Crystal; Space group; Theory; Remark; Energy of mixing from MnGaAl and MnGaIn in the Amm2 structure [meV/atom]; Poisson's ratio (Hill average); Longitudinal speed of sound in a polycrystal [km/s]; Transverse speed of sound in a polycrystal [km/s]; Elastic Debye temperature [K]
Mn₄Ga₄AlIn₃; Imm2; PBEsol; not the ground state; 14.61; 0.222; 4.917; 2.940; 375.4